First-principles data

## Pb2AsI (R-3m)
r²SCAN+rVV10+SOC results
density of states within about 0.2 eV of the Fermi energy: 0.069 states/eV per atom

## Ti3Pt (Pm-3n), at 4.5 GPa
r²SCAN results
density of states within about 0.2 eV of the Fermi energy: 1.148 states/eV per atom